Computed values

tetragonal Fe4CoSi (No. 123) by LDA -> total magnetic moment per atom 1.8 μB/atom
monoclinic Fe5CoPtNi5 (No. 8) by BEEF-vdW -> total magnetic moment per atom 1.5 μB/atom